First-principles data

Formula  System  Theory  Remark  Isotropic ¹¹⁵In hyperfine coupling [MHz]  Principal ¹¹⁵In hyperfine value (smallest in size) [MHz]  Principal ¹¹⁵In hyperfine value (middle in size) [MHz]  Principal ¹¹⁵In hyperfine value (largest in size) [MHz]
non-crystalline InGaZnO$_4$ formed by cooling at 270 kelvin per picosecond  In atom (neighbours O at 2.13, 2.14, 2.15, 2.17, 2.23 and 2.51 Å; nearest metal Zn at 2.99 Å; 3.74 Å from the defect) at an O vacancy (charge +1; the missing O was bonded to 2 In, 1 Ga and 1 Zn; nearest metals Ga at 1.9 Å, Zn at 2.0 Å, In at 2.2 Å, In at 2.3 Å and Ga at 3.7 Å)  HSE06 on r²SCAN geometries  not checked against measurements; a learned potential made the glass; it may ionize in a larger cell; this method's Ga and In couplings were 30 to 70% too small in two measured radicals; the isotropic part lacks core polarization; this form is never the stable one in HSE06  185  183  183  189